Simulation summary

Q: What does harmonic transition-state theory on rev-vdW-DF2 give for the dissociation of adsorbed CH3CH2CH3 into adsorbed CH3CH2CH2 and H on the Al/Co-terminated CoAl(110) surface (remark: this method missed its lab check on barriers)?
A: The log10 of the forward rate constant in s⁻¹ (200 °C) is 6.7, the log10 of the forward rate constant in s⁻¹ (300 °C) is 7.6, the log10 of the forward rate constant in s⁻¹ (400 °C) is 8.3, the log10 of the backward rate constant in s⁻¹ (300 °C, per site at unit coverages) is 5.2 and the log10 of the reaction probability per collision from the gas (300 °C) is -4.7.

Q: What does r2SCAN+rVV10 give for one H2O molecule on free-standing graphene with a six-atom hole (one ring) whose 6 rim atoms are replaced by O (remark: r2SCAN+rVV10 missed its lab check on the few such cases measured)?
A: The adsorption energy (in its physisorption well, negative if bound) is -0.320 eV and the barrier to pass through the sheet from its physisorption well is 0.231 eV.

Q: What does rev-vdW-DF2 give for SiCl2F adsorbed on Mo/Si-terminated tetragonal MoSi2(110)?
A: The shortest bond from adsorbate Si to surface Mo is 2.51 Å, the shortest bond from adsorbate Si to surface Si is 2.70 Å, the shortest bond from adsorbate Cl to surface Mo is 2.65 Å, the F-Si bond length within the adsorbate is 1.61 Å and the longest Si-Cl bond length within the adsorbate is 2.34 Å.

Q: What does HSE give for wurtzite AlN:La with 25% cation substitution and La columns running along the c axis (relaxed lattice, Al36La12N48 simulation cell) (remark: the same calculation in r2SCAN+rVV10 missed its lab check)?
A: The electromechanical coupling kt² is 1.7 %.

Q: What does r2SCAN+rVV10 give for a single ruthenium adatom on W(110) whose surface layer is a quarter Bi (remark: the adatom is metastable, as it's lower once it enters or rearranges the surface; probably depends on the cell's size; the added element's arrangement is assumed)?
A: The distance to the nearest W atom (at its lowest site) is 2.43 Å, the height above the clean surface's outermost atom (at its lowest site) is 0.62 Å, the Bader charge (at its lowest site) is -0.68 e and the magnitude of its Hirshfeld spin moment (at its lowest site) is 0.00 μB.

Q: What does rev-vdW-DF2 give for SiMe3(NEt2) adsorbed on TiN(111), with a full layer of NH in the places of the next N (adsorbed as the whole molecule, 1.08 per square nanometre) (remark: not checked against measurements; an idealized termination)?
A: The adsorption energy (negative if bound) is -0.62 eV.

Q: What does r2SCAN+rVV10//rev-vdW-DF2 give for CCC adsorbed on Ru/Si-terminated CsCl-type RuSi(110) (remark: the same calculation in rev-vdW-DF2 missed its lab check)?
A: The formation energy (against CH4(g) and H2(g)) is 6.76 eV.

Task: estimate the HSE result for the phosphorus-phosphorus pair (P_Si–P_Si) in α-quartz SiO2 (P3_221) (charge +1, spin 1/2, about C1 symmetry, nucleus: O with 2 P at 1.50 to 1.93 Å, 1.93 Å from the atom with the most spin) (remark: this charge is never the stable one).
Answer: net p spin on the atom (in its PAW sphere) 0.117 electrons

Task: estimate the RPBE result for atomic F adsorbed on bare Pd(111) (coverage 0.95 per nm²).
Answer: shortest bond from adsorbate F to surface Pd 2.29 Å

Task: estimate the ωB97M-V/SMD//B3LYP-D4 result for the fourth intermediate in the aqueous cleavage of the Si-O bond of SiF3-OAs(OH)2 (a cluster model of arsenic-doped oxide) by HF (3 further explicit waters, etchant at 1 mol/L, associative path; at this point: adduct) (remark: a structure keeps a stray imaginary mode).
Answer: Si-O Wiberg bond order (bond to the leaving group) 0.38, intrinsic atomic orbital charge on the central Si 1.98 e and intrinsic atomic orbital charge on the leaving O -0.75 e

Task: estimate the r2SCAN-D4//PBE0-D3(BJ) result for the gas-phase reaction Ga(NMe2)3 + NH3 → Ga(NH2)(NMe2)2 + HNMe2 (remark: not checked against measurements; the saddle lies below the separated products; the barrier from the reactants' complex may be much higher).
Answer: activation enthalpy at 298 K (one step, from separated reactants) -12.2 kJ/mol

Task: estimate the RPBE on rescaled rev-vdW-DF2 geometries result for substitutional Nb at the Al site 4.4 Å below the Al/Ir-terminated IrAl(110) surface (remark: the same calculation in rev-vdW-DF2 missed its lab check on pure metals).
Answer: substitution energy (Nb taken from solid Nb, Al returned to solid Al) 1.54 eV

Task: estimate the B2GP-PLYP-D3(BJ)//ωB97X-D3(BJ) result for the gas-phase dissociative electron attachment e⁻ + Zn(nPr) → Zn + nPr⁻ (remark: not checked against measurements).
Answer: thermochemical threshold energy at 0 K 0.61 eV

Task: estimate the r²SCAN result for an oxygen–hafnium divacancy (V_O–V_Hf) in ordered Hf0.5Zr0.5O2 (Pc) (polar orthorhombic phase, Hf and Zr in alternate (001) planes, charge -2, on the O site with 2 Hf at 2.04 to 2.13 Å and 1 Zr at 2.17 Å, atom: Hf with 6 O at 2.00 to 2.23 Å, 2.3 Å from the defect).
Answer: Bader charge of Hf (ground state) 2.60 e and change in the Bader charge of Hf (from the perfect crystal) -0.06 e

Task: estimate the LAK on r2SCAN geometries result for β-Ga2O3 (C2/m) with Hf on 8.33% of the Ga sites (3.2×10²¹ cm⁻³) (periodic array of neutral dopants, site beside 6 O, at the undoped r2SCAN lattice, no spin-orbit coupling) (remark: the same calculation in HSE06 missed its lab check).
Answer: Fermi level above the valence band edge 5.234 eV, rise of the absorption edge 2.001 eV, optical effective mass of the electrons 0.625 m_e and unscreened plasma energy 2.64 eV

Task: estimate the r2SCAN-D4//ωB97X-D3(BJ) result for the gas-phase dissociative ionization e⁻ + Zn(tBu) → Zn + tBu⁺ + 2 e⁻ (remark: not checked against measurements).
Answer: thermochemical threshold energy at 0 K 7.05 eV

Q: What does r2SCAN-D4/SMD//B3LYP-D4 give for Si–N bond cleavage in SiF3-NHSiH3 (silicon nitride cluster model) via acid hydrolysis with aqueous H3O⁺ (1 M etchant, 3 more waters treated explicitly, associative channel) (remark: this method missed its lab check; probably too high, as the hydronium must stay beside the bond; ωB97M-V's Si-N barriers are far below those from measured etch rates)?
A: The Gibbs energy barrier at 25 °C (largest rise from the reactants or any minimum reached first) is 49.0 kJ/mol and the log10 of the Eyring rate per bond in s⁻¹ (25 °C, 1 mol/L of etchant) is 4.2.

Task: estimate the optB88-vdW//rev-vdW-DF2 result for surface-bound PtI on PtSi (011) in the b < a < c axis setting, Si-terminated (remark: the same calculation in rev-vdW-DF2 missed its lab check).
Answer: formation energy (against Pt(s), HI(g) and H2(g)) -1.30 eV

Task: estimate the r²SCAN result for an O atom (bonded to 2 Ga and 1 Zn; to 3 Ga without the defect; 3.89 Å from the defect) at interstitial H (charge +1; as a hydroxyl; nearest metals Ga at 2.5 Å, Ga at 2.5 Å, Zn at 2.5 Å, Zn at 2.5 Å and Ga at 2.6 Å) in amorphous GaZnO_x (Ga/Zn = 5/1) (remark: such values missed their lab check; a learned potential made the glass; includes a lasting rearrangement of the glass; the sign means little, as η is near 1).
Answer: quadrupole coupling C_Q of ¹⁷O -4.94 MHz and field-gradient asymmetry η 0.97

Q: What does RPBE give for P substituting for Si at the (113) twin boundary in C54 TiSi2 (one solute atom per 0.72 nm², with a the shortest axis and c the longest) (remark: not checked against measurements; the fracture surfaces are metastable)?
A: The Rice-Wang change in the work of separation per solute atom (negative if embrittling) (solute at its most stable site on either fracture surface) is -0.64 eV.

Task: estimate the HSE06 on r2SCAN geometries result for the (110) antiphase boundary in AlSb (aluminum antimonide) (F-43m) (slid off the ideal structure parallel to the fault plane, biaxially compressed by 2% in that plane) (remark: not checked against measurements).
Answer: fault energy 460 mJ/m²

Q: What does r²SCAN give for an additional ruthenium atom in the amorphous Ni50Ta50 matrix (inserted into the largest voids, then relaxed, average over sites) (remark: not checked against measurements; a learned potential made the glass)?
A: The solution energy (against bulk Ru) is 0.22 eV and the solution energy at the easiest hop's saddle (against bulk Ru) is 1.61 eV.

Q: What does r²SCAN give for an In atom (bonded to 6 O at 2.15 to 2.27 Å) in amorphous InGaZnO4 (cooled at 270 K/ps) (defect-free, quenched sample 4) (remark: such values missed their lab check, which had only other elements; a learned potential made the glass)?
A: The quadrupole coupling C_Q of ¹¹⁵In is 153 MHz and the field-gradient asymmetry η is 0.77.

Task: estimate the r²SCAN result for the Ca-Ni-Ga compound Ca3Ni4Ga4 (I-43m) (r2SCAN-optimized geometry).
Answer: ballistic conductance per area (across the (001) plane) 0.303 ×10¹⁵ S/m², ballistic conductance per area (across the (110) plane) 0.326 ×10¹⁵ S/m² and ballistic conductance per area (across the (111) plane) 0.340 ×10¹⁵ S/m²

Task: estimate the r²SCAN result for an In atom (bonded to 6 O; 3.89 Å from the defect) at interstitial H (charge -1; as a hydroxyl; nearest metals Zn at 2.5 Å, In at 2.8 Å, In at 2.8 Å, Ga at 3.0 Å and Ga at 3.1 Å) in amorphous In-Ga-Zn oxide (In:Ga:Zn = 4:1:1) (remark: not checked against measurements; a learned potential made the glass; it may ionize in a larger cell; metals trap two of the electrons, and in HSE06 such forms are almost never as stable as charge +1; without the cell's charged background, about 0.2 eV higher per unit of positive charge; with the core hole its sign may differ).
Answer: initial-state In 1s binding-energy shift (relative to its element's mean in the defect-free film) -0.18 eV and initial-state In 1s binding-energy shift (relative to the same atom without the defect) -0.11 eV

Q: What does binary-encounter-Bethe (BEB) theory on Hartree-Fock orbitals with an ωB97M-V threshold give for gaseous MoMeF4 (name: tetrafluoro(methyl)molybdenum) (remark: not checked against measurements; Hartree-Fock's electronic state may differ from DFT's)?
A: The total electron-impact ionization cross section at 10 eV is 0.00852 Å², the total electron-impact ionization cross section at 12 eV is 0.0866 Å², the total electron-impact ionization cross section at 15 eV is 0.265 Å², the total electron-impact ionization cross section at 20 eV is 1.25 Å², the total electron-impact ionization cross section at 30 eV is 4.33 Å² and the total electron-impact ionization cross section at 50 eV is 7.67 Å².

Q: What does HSE give for Mn on Al's site in alpha-Al2O3 (R-3c) (in its lowest form at each charge) (remark: not checked against measurements)?
A: The relaxation volume (charge -1, Fermi level at the valence band top) is 8.2 Å³ and the relaxation volume (charge -1, Fermi level at the conduction band bottom) is 0.0 Å³.

Q: What does ωB97M-V//ωB97X-D3(BJ) give for gaseous ZnFI (name: fluoroiodozinc)?
A: The vertical ionization energy is 10.19 eV.

Q: What does r2SCAN+rVV10 give for the reaction Si-H + HBr → Si-Br + H2 of one molecule with one Si-H bond in hydrogenated amorphous silicon nitride (SiN:H) with 20% H (modelled as Si44N62H26) (at one 1.48 Å bond picked for a low product, with the attacked Si bonded to 1 H and 3 N, and the leaving H to 1 Si, with the molecule beside it, before it reacts) (remark: the glass is a bond-switching model)?
A: The distance from the attacked Si to the leaving H is 1.48 Å, the distance from the attacked Si to the molecule's Br is 4.45 Å, the distance from the molecule's Br to the transferred H is 1.48 Å and the distance from the leaving H to the transferred H is 4.31 Å.

Q: What does HSE06-D3//r2SCAN+rVV10 give for HCl on the pristine TiO2-terminated (001) surface of tetragonal SrTiO3 (adsorbed as the whole molecule, 0.83 per square nanometre) (remark: not checked against measurements; the real surface's reconstruction is left out; at best metastable, as a reacted form is lower in r2SCAN+rVV10)?
A: The adsorption energy (negative if bound) is -0.24 eV.

Task: estimate the HSE06 on r2SCAN+rVV10 geometries result for antipolar orthorhombic (Pbca) ZrO2 with Ga on 6.25% of the cation sites and F on 3.12% of the anion sites (stress-free, one quasi-random Zr30Ga2O62F2 cell) (remark: not checked against measurements).
Answer: energy relative to the polar Pca21 phase 12.0 meV per formula unit

Q: What does ωB97M-V//ωB97X-D3(BJ) give for gaseous VCl3(NCO) (name: trichloro(isocyanato)vanadium)?
A: The V 3d share of the orbital emptied by vertical ionization is 68 %, the Cl 3p share of the orbital emptied by vertical ionization is 22 % and the root-mean-square radius of the orbital emptied by vertical ionization is 1.4 Å.